Task: estimate the DFT (LDA) result for Mn-doped, O-deficient tetragonal ZrO2 (P42/nmc) with Mn on 9.38% of cation sites and compensating vacancies on 4.69% of O sites (fully relaxed, single Zr29Mn3O61 SQS) (remark: not checked against measurements; an electronic state is unsure).
Answer: mean optical dielectric constant 5.68

Task: estimate the DFT (LDA) result for Sr-doped, O-deficient tetragonal HfO2 (P42/nmc) with Sr on 6.25% of cation sites and compensating vacancies on 3.12% of O sites (polar-phase (001) in-plane lattice, ε∥ = 0%, this phase in its lowest-energy epitaxial orientation, single quasirandom Hf30Sr2O62 supercell) (remark: not checked against measurements; the tetragonal cell is distorted, and is tetragonal only on average).
Answer: mean optical dielectric constant 5.04

Task: estimate the DFT (LDA) result for P21/c Hf0.5Zr0.5O2 with 6.25% of the cations replaced by Gd, charge-balanced by O vacancies at 1.56% site concentration (fully relaxed, single Hf15Zr15Gd2O63 SQS) (remark: not checked against measurements).
Answer: mean optical dielectric constant 5.05

Q: What does r2SCAN+rVV10 give for monoclinic ZrO2 in P21/c symmetry with an Ge fraction of 6.25% on the cation sites, dopants occupying neighbouring cation planes in turn, the planes normal to c of the polar phase (no applied stress or strain, modeled with a Zr30Ge2O64 cell) (remark: not checked against measurements)?
A: The mean optical dielectric constant is 4.83.

Task: estimate the DFT-PBEsol result for monoclinic (P21/c) Hf0.5Zr0.5O2 with Si on 9.38% of the cation sites (stress-free, one quasi-random Zr15Hf14Si3O64 cell) (remark: not checked against measurements; the monoclinic phase is strongly distorted).
Answer: mean optical dielectric constant 4.99

Q: What does hybrid DFT (HSE06) give for HfO2 in the monoclinic P21/c phase with cation-site fractions of 6.25% La and 6.25% Y and a compensating O-site vacancy fraction of 3.12% (fully relaxed, single Hf28La2Y2O62 SQS) (remark: not checked against measurements)?
A: The mean optical dielectric constant is 4.19.

Q: What does DFT-PBEsol give for Al,Gd-codoped t-Hf0.5Zr0.5O2 (P42/nmc) with 6.25% Al and 6.25% Gd on the cation sublattice and 3.12% of O sites vacant for charge compensation (fully relaxed, single Hf14Zr14Al2Gd2O62 SQS) (remark: not checked against measurements; the tetragonal cell is distorted, and is tetragonal only on average)?
A: The mean optical dielectric constant is 5.13.

Task: estimate the DFT-PBEsol result for polar orthorhombic (Pca21) HfO2 with Al on 3.12% of the cation sites and Nb on 3.12% of the cation sites (stress-free, one quasi-random Hf30AlNbO64 cell) (remark: not checked against measurements).
Answer: mean optical dielectric constant 5.17

Q: What does hybrid DFT (HSE06) give for (La, Ta) co-doped monoclinic ZrO2 (P21/c) with 6.25% La and 6.25% Ta on the cation sites (fully relaxed, single Zr28La2Ta2O64 SQS) (remark: not checked against measurements)?
A: The mean optical dielectric constant is 4.52.

Q: What does r2SCAN+rVV10 give for t-phase HfO2 (P42/nmc) doped with 6.25% La (cation-site basis) and 3.12% F (anion-site basis) (fully relaxed, single Hf30La2O62F2 SQS) (remark: not checked against measurements; the tetragonal cell is distorted, and is tetragonal only on average)?
A: The mean optical dielectric constant is 4.68.

Task: estimate the DFT (r2SCAN) result for tetragonal (P42/nmc) ZrO2 with Nd on 6.25% of the cation sites and compensating vacancies on 1.56% of the O sites (clamped to the polar phase's (111) plane at 0% biaxial strain, in its own lowest orientation, one quasi-random Zr30Nd2O63 cell) (remark: not checked against measurements; the tetragonal cell is distorted, and is tetragonal only on average).
Answer: mean optical dielectric constant 5.01

Q: What does DFT-PBEsol give for vacancy-compensated Dy-doped Pca2₁ ZrO2, Dy on 18.8% of cation sites and vacancies on 4.69% of O sites (fully relaxed, single Zr26Dy6O61 SQS) (remark: not checked against measurements; the polar phase is strongly distorted; a more distorted form of the stress-free polar phase is lower)?
A: The mean optical dielectric constant is 5.25.